| Compound | Space group | Case | Method | Result |
|---|---|---|---|---|
| VTi2Se6 | R-3 | keeping the SnTi2Se6 lattice | r2SCAN+D3(BJ) | net magnetic moment μ 0.1 Bohr magnetons per atom |
| ordered Si0.125Ge0.875 | P-4m2 | -3% uniaxial deformation along [110] | HISS | atomic volume 22 Å³/atom |
| Au2Pd2SnSb | I4mm | - | SevenNet-l3i5 (machine-learned potential) | atomic volume 20 Å³/atom |
| Cs2HfCl4Br2 | C2/m | +3% equibiaxial strain in (100), other strain components zero | SCAN | calculated minimum vertical band gap 4.147 eV |